Calculated properties

compound & symmetry & system & method & remark & result \\
\hline
Ge$_{7}$Si & P3m1, no. 156 & In$_{\mathrm{Si}}$ center, 1/4 substitution & PET-OMAD-S (machine-learned potential) & - & substitution energy 0.58 eV \\
Fe4C & Pm-3m & - & WC & - & density of states within about 0.4 eV of the Fermi level 0.964 states/eV per atom; spin polarisation near the Fermi level -35.68 %; largest spin moment on one atom 2.613 μB \\
BiSbSeTe2 & R3m & sheet, 3 layers & r²SCAN+D4 & doubtful & electron affinity 4.35 eV \\
D022 Pd$_{3}$In(100) & - & film 8.2 angstroms in thickness & PBEsol & - & work function 4.74 eV \\
Rh & - & (111) film, about 11 Å thick, with Ni for the outermost Rh & PW91 & - & density of states within about 0.2 eV of the Fermi level 1.787 states/eV per atom; spin polarisation near the Fermi level -24.66 %; largest spin moment on one atom 0.630 μB \\
GeSiO$_{4}$(010) & Cmmm, no. 65 & film 6.1 angstroms in thickness & PBE0@PBE & - & electron affinity 4.58 eV \\
W$_{2}$CTa & R-3m, no. 166 & - & r²SCAN+SOC & - & density of states within about 0.4 eV of the Fermi level 0.517 states/eV per atom \\
Ti$_{2}$VN$_{3}$ (titanium vanadium nitride) & I4/mmm, no. 139 & Co$_{\mathrm{V}}$ center, 1/5 substitution & PET-OMat-S (machine-learned potential) & - & substitution energy 2.33 eV \\
tetragonal gamma-LiAlO$_{2}$(001) & - & film 7.8 angstroms in thickness & WC & - & theoretical band gap 3.70 eV \\
CdCl2 & R-3m & sheet, 1 layer & LDA & - & ionization potential 7.93 eV \\
Al$_{2}$Cu intermetallic & P2/m, no. 10 & (001) facet, film 13.1 angstroms in thickness & r²SCAN+rVV10 & - & density of states within about 0.2 eV of the Fermi level 0.341 states/eV per atom \\
ZnF$_{2}$ (zinc fluoride) & - & slab model of the (001) surface, approximately 8 Å thick, with Cd on the outermost Zn sites & PBEsol & - & electron affinity 3.74 eV \\